Simulation summary

aqueous complexation reaction [Co(H<sub>2</sub>O)<sub>6</sub>]2+ + CH<sub>5</sub>N = [Co(CH<sub>5</sub>N)(H<sub>2</sub>O)<sub>5</sub>]2+ + H<sub>2</sub>O, ligand, in any protonation state: methylamine by ωB97M-V/SMD//B3LYP-D4 with 12 explicit outer waters (remark: this method missed its lab check; the method's mean absolute error on like measurements is 1.8 log units) → log10 of the binding constant at 25 °C 4.1, standard Gibbs energy of reaction at 25 °C -23.2 kJ/mol
conversion of aqueous [Pb(H<sub>2</sub>O)<sub>6</sub>]²⁺ to [Pb(H<sub>2</sub>PO<sub>4</sub>)(H<sub>2</sub>O)<sub>4</sub>]⁺ with uptake of one H<sub>2</sub>PO<sub>4</sub>⁻ and loss of 2 H<sub>2</sub>O, ligand, in any protonation state: phosphate by ωB97M-V/C-PCM//B3LYP-D4 with no outer waters (remark: the same calculation in ωB97M-V/SMD missed its lab check) → log10 of the binding constant at 25 °C 9.8
reaction [Ag(NH<sub>3</sub>)(H<sub>2</sub>O)<sub>3</sub>]⁺ + NH<sub>3</sub> ⇌ [Ag(NH<sub>3</sub>)<sub>2</sub>]⁺ + 3 H<sub>2</sub>O in water by PBE0-D3(BJ)/SMD//B3LYP-D4 with no outer waters (remark: the same calculation in ωB97M-V/SMD missed its lab check; the method's mean absolute error on like measurements is 8.8 log units) → log10 of the binding constant at 25 °C 11.2
the aqueous equilibrium [Ni(H2O)6]²⁺ + NO3⁻ ⇌ [Ni(NO3)(H2O)5]⁺ + H2O, ligand, in any protonation state: nitrate by ωB97M-V/SMD//B3LYP-D4 with 12 explicit outer waters (remark: this method missed its lab check; the method's mean absolute error on like measurements is 1.8 log units) → log10 of the binding constant at 25 °C 0.9, standard Gibbs energy of reaction at 25 °C -5.2 kJ/mol
aqueous binding of C<sub>2</sub>O<sub>4</sub>²⁻ to [Cu(H<sub>2</sub>O)<sub>6</sub>]²⁺ yielding [Cu(C<sub>2</sub>O<sub>4</sub>)(H<sub>2</sub>O)<sub>4</sub>] + 2 H<sub>2</sub>O, ligand, in any protonation state: oxalate by LC-ωPBE-D3(BJ)/SMD//B3LYP-D4 with no outer waters (remark: the same calculation in ωB97M-V/SMD missed its lab check; the method's mean absolute error on like measurements is 8.8 log units) → log10 of the binding constant at 25 °C 19.5
anation of [MoF<sub>4</sub>(H<sub>2</sub>O)<sub>2</sub>]⁻ by F⁻ to [MoF<sub>5</sub>(H<sub>2</sub>O)]²⁻ in aqueous media (leaving group H<sub>2</sub>O) by ωB97M-V/SMD//B3LYP-D4 with no outer waters (remark: this method missed its lab check; the method's mean absolute error on like measurements is 8.1 log units) → log10 of the binding constant at 25 °C 10.9, standard Gibbs energy of reaction at 25 °C -62.3 kJ/mol
the aqueous equilibrium [TaF6]⁻ + F⁻ ⇌ [TaF7]²⁻ by ωB97M-V/SMD//B3LYP-D4 with 12 explicit outer waters plus a DLPNO-CCSD(T) correction found without them (remark: the same calculation in ωB97M-V/SMD missed its lab check; the method's mean absolute error on like measurements is 2.3 log units) → log10 of the binding constant at 25 °C 2.7
the aqueous equilibrium [Ni(NH3)3(H2O)3]²⁺ + NH3 ⇌ [Ni(NH3)4(H2O)2]²⁺ + H2O by r2SCAN-D4/SMD//B3LYP-D4 with no outer waters (remark: the same calculation in ωB97M-V/SMD missed its lab check; the method's mean absolute error on like measurements is 8.8 log units) → log10 of the binding constant at 25 °C 3.9